1. the reaction MoCp(CO)2(NO)* + O* → Mo(CO)2(NO)* + cyclo[CH(O)CHCHCHCH]* on Mo(321): optB88-vdW//rev-vdW-DF2 (remark: the same calculation in rev-vdW-DF2 missed its lab check; only an estimate, as no saddle converged) activation energy E<sub>a</sub> (reference: reactants adsorbed separately) 6.18 eV
2. reaction Ru(MeCp)* + H* → Ru* + MeCpH* on Ru(0001), MeCpH: 1-methylcyclopentadiene: rev-vdW-DF2 (remark: this method missed its lab check; the path may rise further; only an estimate, as no saddle converged) activation energy E<sub>a</sub> (reference: reactants adsorbed separately) 1.36 eV
3. reaction CCHCHCHCCH<sub>2</sub>CH<sub>2</sub>CHO* + O* → CCHCHCHCCH<sub>2</sub>CH<sub>2</sub>CO* + OH* on the Rh(111) surface: r2SCAN+rVV10//rev-vdW-DF2 (remark: the same calculation in rev-vdW-DF2 missed its lab check; the slab's lower magnetic state isn't used) activation energy E<sub>a</sub> (reference: reactants adsorbed separately) 1.12 eV